Relaxed structures from a DFT study of interstitial Si in B4C (Cm)

They can include metastable forms and reference structures, such as a clean host or a free molecule. Learned potentials proposed many of the starting structures, and made any amorphous part.

A periodic cell (B96C24Si, charge -4), relaxed in DD-RSH-CAM with forces of up to 0.12 eV/Å left:
121
Lattice="-4.8622 0 8.8409 -8.7521 -5.594 -0.0004 8.7521 -5.594 0.0004" pbc="T T T"
B 0.889 -9.722 0.495
B 0.85 -7.013 0.51
B -3.501 -6.936 0.527
B 5.243 -6.945 0.517
B -3.492 -4.243 0.526
B 5.253 -4.22 0.512
B 0.888 -4.127 0.477
B 0.891 -1.457 0.471
B -0.548 -10.254 1.348
B -1.989 -9.279 1.334
B -1.997 -7.489 1.335
B -6.356 -6.501 1.317
B -6.354 -4.677 1.316
B 2.353 -4.691 1.34
B -1.997 -3.688 1.326
B -1.994 -1.895 1.322
B -0.546 -0.921 1.339
B -4.94 -7.49 1.411
B 3.796 -7.468 1.423
B -0.591 -6.488 1.416
B 2.343 -6.497 1.35
B -0.576 -4.662 1.402
B -4.937 -3.688 1.413
B 3.798 -3.708 1.416
B 0.978 -9.719 2.232
B 0.976 -1.463 2.219
B -3.437 -6.973 2.262
B 0.888 -7.042 2.291
B 5.322 -6.958 2.261
B -3.443 -4.206 2.256
B 5.327 -4.215 2.257
B 0.904 -4.138 2.275
B -8.634 -5.591 2.634
B -6.902 -5.594 2.722
B -2.538 -8.376 2.782
B 1.784 -5.591 2.779
B -2.555 -2.809 2.758
B -4.342 -8.399 2.882
B -0.004 -5.584 2.883
B -4.347 -2.785 2.884
C 0.989 -8.397 3.139
C -3.323 -5.589 3.094
C 5.436 -5.588 3.084
C 0.998 -2.796 3.133
B -4.666 -5.584 3.572
B 4.108 -5.584 3.576
B -0.216 -8.78 4.029
C -1.711 -2.828 4.046
B -0.227 -2.485 4.012
C -1.688 -8.381 4.092
C -6.012 -5.592 4.073
C 2.764 -5.593 4.058
Si -9.321 -5.597 4.328
C -5.063 -8.409 4.375
B 1.978 -8.349 4.375
B -2.444 -5.595 4.421
C -0.722 -5.59 4.377
C -5.068 -2.783 4.379
B 2.001 -2.844 4.357
B 6.265 -5.579 4.461
B -5.921 -6.982 4.931
B -1.565 -7.036 4.923
B 2.856 -6.937 4.93
B 2.848 -4.258 4.936
B -5.951 -4.207 4.936
B -1.591 -4.15 4.92
B -1.843 -9.665 5.018
B -1.89 -1.564 4.969
C -8.843 -7.16 5.277
B -8.829 -4.223 5.536
B -0.057 -6.475 5.736
B -0.073 -4.685 5.734
B -4.441 -9.336 5.8
B -7.344 -7.58 5.829
B -4.412 -7.527 5.754
B 1.42 -7.399 5.829
B 1.409 -3.767 5.824
B -4.455 -3.717 5.769
B -4.433 -1.94 5.778
B -2.995 -6.505 5.857
B -3.012 -4.688 5.86
B -7.355 -3.556 5.866
B -3.096 -10.35 5.984
B -8.373 -5.811 6.15
B -3.007 -1.111 6.167
B -9.944 -7.09 6.593
B -1.477 -9.741 6.703
B -5.815 -6.961 6.677
B -1.482 -7.001 6.686
B 2.905 -6.956 6.685
B -5.874 -4.229 6.69
B 2.873 -4.231 6.685
B -1.499 -4.142 6.698
B -4.998 -8.39 7.201
B -0.618 -5.574 7.193
B -5.016 -2.813 7.228
B -6.789 -8.401 7.315
B -2.415 -5.578 7.328
B -6.781 -2.769 7.325
B -11.194 -5.583 7.411
B -9.528 -5.617 7.423
C -1.347 -8.35 7.536
B -7.351 -5.668 7.5
C -5.811 -5.607 7.487
C 3.041 -5.592 7.505
C -1.329 -2.777 7.503
B -2.777 -2.346 7.618
B -2.709 -8.425 7.914
B 1.692 -5.597 7.978
C -3.985 -2.787 8.432
C -4.035 -8.37 8.471
C 0.347 -5.584 8.48
C -8.434 -5.578 8.578
B -4.832 -11.177 8.806
C -7.519 -8.379 8.81
B -0.481 -8.38 8.84
C -11.883 -5.562 8.834
B -4.942 -5.579 8.81
C -3.158 -5.582 8.809
C -7.515 -2.79 8.809
B -0.51 -2.797 8.826

A periodic cell (B96C24Si, charge -3, net moment 1 μB), relaxed in DD-RSH-CAM with forces of up to 0.14 eV/Å left:
121
Lattice="-4.8622 0 8.8409 -8.7521 -5.594 -0.0004 8.7521 -5.594 0.0004" pbc="T T T"
B 0.89 -9.733 0.489
B 0.848 -7.005 0.508
B -3.504 -6.926 0.52
B 5.241 -6.938 0.516
B -3.493 -4.228 0.519
B 5.261 -4.217 0.51
B 0.867 -4.138 0.496
B 0.893 -1.454 0.474
B -1.984 -9.278 1.337
B -1.997 -7.482 1.338
B -6.352 -6.507 1.306
B 2.35 -6.482 1.338
B -6.348 -4.686 1.299
B 2.353 -4.681 1.336
B -2.005 -3.684 1.326
B -2 -1.891 1.326
B -0.544 -10.258 1.354
B -4.935 -7.487 1.405
B 3.791 -7.463 1.418
B -0.59 -6.483 1.421
B -0.585 -4.662 1.413
B -4.943 -3.685 1.403
B 3.803 -3.702 1.41
B -0.546 -0.921 1.353
B 0.989 -9.735 2.214
B -3.457 -4.204 2.249
B 0.979 -1.465 2.225
B -3.438 -6.967 2.262
B 0.911 -7.016 2.27
B 5.312 -6.954 2.259
B 5.326 -4.214 2.259
B 0.909 -4.134 2.28
B -8.619 -5.585 2.653
B -6.887 -5.598 2.718
B -2.577 -2.81 2.749
B -2.55 -8.378 2.786
B 1.792 -5.581 2.778
B -4.345 -8.394 2.881
B 0.001 -5.576 2.886
B -4.366 -2.783 2.882
C 1.026 -8.389 3.097
C -3.321 -5.585 3.088
C 5.423 -5.584 3.084
C 1.004 -2.797 3.136
B -4.66 -5.574 3.576
B 4.095 -5.581 3.578
B -0.263 -8.572 3.774
C -1.731 -2.844 4.023
B -0.235 -2.536 4.01
C -1.666 -8.368 4.104
C -6.005 -5.588 4.075
C 2.753 -5.593 4.069
C -5.064 -8.403 4.371
B 1.937 -8.366 4.403
Si -9.303 -5.639 4.354
B -2.445 -5.586 4.414
C -0.717 -5.579 4.378
C -5.087 -2.783 4.386
B 2.001 -2.827 4.366
B 6.241 -5.591 4.47
B -5.902 -6.971 4.94
B -1.558 -7.008 4.933
B 2.825 -6.944 4.936
B -5.97 -4.211 4.94
B 2.845 -4.247 4.938
B -1.599 -4.146 4.911
B -1.892 -1.581 4.941
B -1.7 -9.685 5.026
C -8.923 -7.239 5.247
B -0.057 -6.461 5.746
B -0.067 -4.669 5.735
B -4.424 -9.317 5.774
B -4.381 -7.526 5.752
B 1.389 -7.419 5.84
B -8.828 -4.454 5.845
B -4.465 -3.706 5.763
B 1.415 -3.738 5.837
B -4.441 -1.916 5.79
B -3.068 -10.301 5.931
B -7.283 -7.532 5.884
B -2.989 -6.497 5.852
B -3.02 -4.681 5.853
B -7.402 -3.585 5.884
B -3.026 -0.994 6.023
B -8.356 -6.072 6.176
B -10.008 -7.083 6.581
B -1.561 -9.711 6.742
B -5.747 -6.967 6.682
B -1.482 -6.982 6.685
B 2.89 -6.958 6.689
B -5.887 -4.229 6.689
B 2.894 -4.227 6.682
B -1.501 -4.14 6.684
B -4.957 -8.397 7.196
B -0.619 -5.56 7.196
B -5.021 -2.808 7.221
B -6.745 -8.401 7.327
B -2.42 -5.568 7.324
B -6.789 -2.772 7.329
B -9.485 -5.564 7.367
B -11.205 -5.547 7.367
C -1.36 -8.32 7.537
B -7.334 -5.755 7.538
C -5.812 -5.616 7.486
C 3.036 -5.59 7.502
C -1.32 -2.771 7.499
B -2.753 -2.53 7.727
B -2.704 -8.392 7.966
B 1.688 -5.59 7.974
C -4.011 -2.803 8.449
C -4.033 -8.372 8.489
C 0.345 -5.576 8.479
C -8.438 -5.558 8.562
B -4.838 -11.185 8.803
C -7.496 -8.373 8.814
B -0.483 -8.371 8.836
C -11.883 -5.574 8.808
B -4.951 -5.576 8.815
C -3.164 -5.574 8.805
C -7.518 -2.785 8.809
B -0.486 -2.789 8.823

A periodic cell (B96C24Si, charge +1, net moment 1 μB), relaxed in r2SCAN with forces of up to 0.21 eV/Å left:
121
Lattice="-4.8622 0 8.8409 -8.7521 -5.594 -0.0004 8.7521 -5.594 0.0004" pbc="T T T"
B -0.161 -5.63 0.047
B 0.869 -9.773 0.522
B -3.505 -6.965 0.518
B 5.221 -6.97 0.516
B -3.518 -4.245 0.506
B 5.281 -4.247 0.504
B 0.47 -3.964 0.466
B 0.822 -1.419 0.496
B 0.788 -7.1 0.597
C 2.087 -3.968 0.816
B -1.972 -9.297 1.334
B -6.391 -6.527 1.32
B -6.378 -4.724 1.331
B -2.035 -3.697 1.345
B -2.015 -1.9 1.328
B -0.571 -10.285 1.433
B -4.928 -7.482 1.432
B -2.014 -7.511 1.35
B -4.951 -3.74 1.424
B -0.597 -0.901 1.437
B 3.814 -7.56 1.471
B 2.381 -6.669 1.507
B -0.629 -6.526 1.474
B -0.675 -4.74 1.467
B 3.93 -3.675 1.488
B 2.767 -4.982 1.653
B 1.033 -4.134 2.21
B -3.357 -9.839 2.286
B 0.911 -7.08 2.332
B -3.432 -6.974 2.267
B 5.311 -6.984 2.271
B -7.809 -4.201 2.268
B -3.441 -4.233 2.257
B 0.925 -1.43 2.259
B -2.542 -8.397 2.788
B -6.936 -5.62 2.779
B -2.562 -2.8 2.779
B -4.323 -8.385 2.926
B 1.795 -5.691 2.889
B -8.738 -5.613 2.909
B 0.034 -5.601 2.898
B -4.346 -2.829 2.908
C 1.061 -8.45 3.115
C -3.294 -5.601 3.063
C 5.449 -5.608 3.102
C 1.093 -2.818 3.084
B -0.274 -8.461 3.591
B -4.633 -5.594 3.559
B 4.115 -5.61 3.616
B -0.255 -2.765 3.557
C -1.596 -2.776 4.044
C -1.612 -8.414 4.067
C -5.975 -5.606 4.059
C 2.768 -5.603 4.128
B -2.397 -5.587 4.349
B -6.79 -8.395 4.411
C -5.062 -8.395 4.393
C -9.459 -5.606 4.402
C -0.666 -5.561 4.352
B -6.805 -2.826 4.408
C -5.08 -2.811 4.38
B -2.431 -0.022 4.425
B -1.575 -9.766 4.949
B -5.927 -6.955 4.932
B -1.516 -7.035 4.87
B 2.815 -6.984 4.934
B -5.936 -4.251 4.929
B -1.526 -4.134 4.888
B 2.831 -4.231 4.953
B -1.566 -1.452 4.955
B -4.405 -7.494 5.74
B -2.963 -6.513 5.744
B -0.01 -6.491 5.694
B -2.973 -4.663 5.75
B -0.013 -4.67 5.72
B -4.423 -3.701 5.744
B -4.435 -1.905 5.737
B -3.01 -10.295 5.847
B -4.415 -9.298 5.764
B -7.374 -7.483 5.837
B 1.369 -7.492 5.807
B -8.821 -6.523 5.78
B -8.815 -4.716 5.761
B -7.393 -3.72 5.837
B 1.394 -3.694 5.839
B -3.015 -0.924 5.853
B -1.422 -7.036 6.594
B -1.455 -4.128 6.637
B -1.503 -9.781 6.693
B -5.852 -6.969 6.677
B 2.856 -6.962 6.656
B -5.875 -4.218 6.668
B 2.898 -4.218 6.688
B -1.53 -1.468 6.722
B -2.28 -5.6 7.04
B -0.553 -5.59 7.124
B -5.035 -2.759 7.142
B -4.976 -8.387 7.201
B -9.391 -5.617 7.212
B -6.772 -8.391 7.309
B -11.181 -5.617 7.318
B -6.815 -2.799 7.284
C -1.369 -8.375 7.487
C -5.782 -5.601 7.498
C 3.004 -5.594 7.501
C -1.469 -2.821 7.574
B -2.711 -8.409 7.97
B -7.129 -5.598 7.955
B 1.665 -5.616 7.983
B -2.745 -2.987 8.434
C -4.244 -2.703 8.438
C -4.046 -8.401 8.51
C -8.444 -5.607 8.505
C 0.321 -5.609 8.484
Si -3.016 -5.592 8.711
C -7.501 -8.396 8.796
B -0.508 -8.404 8.824
C -11.902 -5.6 8.802
B 3.864 -5.587 8.83
C -7.526 -2.801 8.793
B -0.461 -2.807 8.802
